First-principles data

r2SCAN on r2SCAN+rVV10 geometries predicts that a C atom (in C4H12N2Sb; bonded to 3 H and N; 1.1 Å above the adsorbate-free surface's top heavy atom; one of 3 alike) of the adsorbed product of the step O-H* + Sb(NMe2)3 → O-Sb(NMe2)2* + HNMe2 on hydroxyl-covered monoclinic HfO2(-111) with OH densities of 2.3 nm⁻² (terminal) and 2.3 nm⁻² (bridging) (coverage 0.76 per nm²) (remark: the product may have lower forms) has a Bader atomic charge q(C) in the electronic ground state of 0.27 e and a spread of the C 1s initial-state shifts across like atoms (highest minus lowest) of 0.07 eV.
r2SCAN on r2SCAN+rVV10 geometries predicts that a C atom (bonded to O and W, and to N of the surface; C-O 1.33 Å, C-W 2.22 Å, C-surface N 1.35 Å) of intact adsorbed W(CO)6 on clean AlN(10-10) slab (coverage 1.08 per nm²) (remark: at best metastable, as a reacted form is lower; a bond of the surface opens) has a Bader atomic charge q(C) in the electronic ground state of 1.04 e.
r2SCAN on r2SCAN+rVV10 geometries predicts that a C atom (in C8H19MoN2S; bonded to N and 3 C; one of 2 alike) of the adsorbed product of the step O-Mo(NtBu)2(NMe2)* + H2S → O-Mo(NtBu)2(SH)* + HNMe2 (earlier: Mo(NtBu)2(NMe2)2 binds at O-H and loses NMe2 as HNMe2) on α-cristobalite SiO2(101) with 4.9 single silanols per nm² (coverage 0.61 per nm²) (remark: the product may have lower forms) has a Bader atomic charge q(C) in the electronic ground state of 0.43 e, a Bader charge on core-ionised C, counting the hole's positive charge of -0.67 e, a screening electrons gained by the adsorbate with the core hole (Bader count, which overstates charge transfer) of 0.11 and a spread of the C 1s initial-state shifts across like atoms (highest minus lowest) of 0.11 eV.
r2SCAN on r2SCAN+rVV10 geometries gives a C atom (bonded to H and 2 C; one of 2 alike) of intact adsorbed pyrrole on hydroxylated monoclinic ZrO2(-111), with 4.5 bridging OH per nm² (coverage 0.75 per nm²) a Bader atomic charge q(C) in the electronic ground state of 0.02 e, a Bader charge on core-ionised C, counting the hole's positive charge of -1.22 e, a screening electrons gained by the adsorbate with the core hole (Bader count, which overstates charge transfer) of 0.11 and a spread of the C 1s initial-state shifts across like atoms (highest minus lowest) of 0.11 eV.